Simulation summary

PBE+D3(BJ) run on Li2Al2Si3GeO12 (P1) (remark: doubtful: it includes the strain energy of another functional's geometry) finished: formation energy = -2.62 eV per atom
PBE+D3(BJ) run on trigonal Mo1 S3 Se1 Ti1 (P3m1, #156), Cl(S) defect (site 3 of 3), 1 in every 12 substituted finished: lattice constant a = 3.252 Å, lattice constant c = 12.07 Å, mean distance from the doped site to its 3 nearest neighbours = 2.512 Å, change in volume per atom = 0.902 %
DFT-LDA run on NiH (Fm-3m), (001) surface, 5.5 Å film (remark: doubtful: it includes the strain energy of another functional's geometry) finished: surface energy = 1.76 J/m²
DFT (PBEsol) run on monoclinic Li1 Sc1 Te4 (P2₁/c, #14), (001) facet, 10.4 Å thin film finished: surface energy = 0.35 J/m²
DFT (PBEsol) run on orthorhombic Pt1 Ru3 (Imm2, #44) finished: density = 15.07 g/cm³, mean distance to the nearest neighbour = 2.642 Å, lattice constant a = 2.712 Å, lattice constant b = 8.623 Å, lattice constant c = 4.695 Å, mean distance from Ru to its 12 nearest neighbours = 2.687 Å
rSCAN run on B2 TiCo (Pm-3m) (remark: doubtful) finished: density of states within about 0.4 eV of the Fermi level = 1.276 states/eV per atom
HSE03 run on tetragonal Ge1 N8 Si5 (I4̄, #82), V(Si) (q = 0) defect (site 2 of 2), 28 atoms per supercell finished: theoretical widest gap near the Fermi level = 2.421 eV, theoretical gap between filled and empty levels = 1.109 eV, net spin moment of the cell = 4 μB, largest spin moment on one atom = 0.512 μB
DFT (PBE) run on tetragonal Co6 Ti1 W1 (P4/mmm, #123) finished: lattice constant a = 5.058 Å, lattice constant c = 3.586 Å
PET-OMAD-S (machine-learned potential) run on monoclinic As1 In4 P2 Sb1 (Cm, #8), (010) facet, 4.4 Å thin film finished: surface energy = 0.47 J/m²
PBE+D3(BJ) run on orthorhombic Hg2 Se1 Te1 (Pmc2₁, #26), (110) facet, 3.9 Å thin film finished: electron affinity = 4.20 eV
PBE0 run on cubic In4 P3 Sb1 (P4̄3m, #215), V(In) (q = 0) defect, 32 atoms per supercell finished: net spin moment of the cell = 1 μB, largest spin moment on one atom = 0.060 μB
DFT (PBE) run on orthorhombic ditantalum pentoxide (Cmmm, #65), (010) facet, 6.5 Å thin film (remark: doubtful: it includes the strain energy of another functional's geometry) finished: surface energy = 0.54 J/m²